DFT results

- RuTi4 (10-10) surface in #166, 6.4 Å thin film: DFT-r2SCAN ⟨d_NN⟩ 2.535 Å, film thickness measured between the outermost atomic centers 5.211 Å, shortest interatomic contact 2.392 Å
- FeCo3 in I4/mmm: DFT-PBEsol N(E) within ~0.4 eV of E_F 1.185 states/eV per atom, spin polarisation near the Fermi level -36.98 %, max. atomic spin moment m_s 2.554 Bohr magnetons
- NpAsS (100) surface in #129, 7.6 Å thin film: PET-OMat-S (machine-learned potential) specific surface energy 1.0 J/m2
- RuPtAl4 in R-3m, neutral Ru-on-Al antisite (10-fold site), 24-atom cell, from the pure elements: MACE-MPA-0 (machine-learned potential) defect formation energy 1.7 eV